Computed values

crystal & space group & functional & result \\
\hline
MgCN2 & R-3m & a calculation of effective masses (r2SCAN on HSE06's structure, without spin-orbit coupling) & abs(E_c↑ − E_c↓) 0.00 eV; energy separation to the next conduction band at the CBM 3.38 eV; smallest energy separation to the next band among states near the valence band maximum 0.00 eV; smallest principal effective mass of holes 1.43 m_0; highest hole effective mass in any crystal direction 1.69 m_0; splitting between the spin-up and spin-down valence band maxima 0.00 eV \\
Ta2IrAl3 & P4/mmm & r2SCAN meta-GGA & current spin polarisation (positive for majority spin) 0.00 %; minimum plasma energy ħω_p over all directions 4.17 eV; highest Drude plasma frequency along any direction 4.82 eV; resistivity–mean free path product 17.0 10⁻¹⁶ Ω m²; ρλ along the best axis 15.1 10⁻¹⁶ Ω m²; worst-axis ρλ product 18.1 10⁻¹⁶ Ω m² \\